the decomposition of surface-bound RuOF₄ to surface-bound RuF₄ and O on Ru(0001) with 5.9 coadsorbed CH₃ per nm² (1.02 nm² cell) was studied in harmonic transition-state theory on rev-vdW-DF2 (remark: this method missed its lab check on clean surfaces' barriers; any barrier to entering the layer is left out; may be too fast, as any rise to the separated fragments isn't counted), where its log10 of the reactive sticking coefficient at 300 °C, neglecting site blocking by the layer equals 0.0.

the surface reaction (CH₃)₃CNH₂* → CH₃C(CH₂)(CH₃)NH₂* + H* on the (111) face of iridium at an initial methylcyclopentadienyl (MeCp) coverage of 1.9 nm⁻² (slab cell with a surface area of 1.61 nm²) was studied in harmonic transition-state theory on optB88-vdW//rev-vdW-DF2 (remark: the same calculation in rev-vdW-DF2 missed its lab check on clean surfaces' barriers; any barrier to entering the layer is left out; may be too fast, as any rise to the separated fragments isn't counted), where its log10 of the reactive sticking coefficient at 300 °C, neglecting site blocking by the layer equals -1.3.